DFT results

[PBE0-D3(BJ)//ωB97X-D3(BJ)] gas-phase ion-pair formation e⁻ + iBu → iPr⁺ + CH2⁻ + e⁻, parent molecule: isobutyl radical (remark: not checked against measurements): thermochemical threshold energy at 0 K = 10.84 eV
[DFT-PBEsol] hydroxyl-terminated monoclinic HfO₂(1̄11) with 2.3 terminal and 2.3 bridged OH per nm² plus 2.3 coadsorbed H₂O per nm², band of the torsion of OH2 bonded to Hf (3 modes per cell), 1.3 nm² supercell (remark: not checked against measurements): infrared intensity (per cell, field normal to the surface) = 30 km/mol
[r²SCAN+rVV10 on rev-vdW-DF2 geometries] TiO₂(101) (anatase, clean surface), ordered monolayer of the carboxylic acid C12H24O2 (R-COOH → RCOO* + H*, R = undecyl, H* on a surface anion), grafting density 5.17 molecules/nm², 2 per simulation cell (remark: this kind of calculation missed its lab check; such changes were mostly too negative): change in work function on coating (the step in the vacuum level, with no band bending) = -0.80 eV
[PBE0-D3(BJ)] gas-phase reaction Al(dmap)I2 → Al(CH3N(CH2)CH2CH(CH3)O)I + HI, dmap: 1-dimethylamino-2-propoxide (remark: not checked against measurements): reaction enthalpy at 298 K = 281.1 kJ/mol, reaction entropy at 298 K and 1 bar = 150 J/(mol K)